rev-vdW-DF2 predicts that the band of the O-H stretch of hydrogen-bonded OH bonded to Si (one mode per cell) at the reacting site after the step O-H* + (O)2MoCl3* → (O)3MoCl2* + HCl (earlier: MoCl5 binds at O-H and loses Cl as HCl, then the grafted group loses Cl as HCl to another O-H) on a-SiO2 with 4.1 surface OH sites per nm² (in-plane cell area of 1.5 nm²) (remark: such values missed their lab check in r2SCAN+rVV10; one small patch, and a learned potential made the glass; the product may have lower forms) has a harmonic wavenumber of 3469 cm^-1.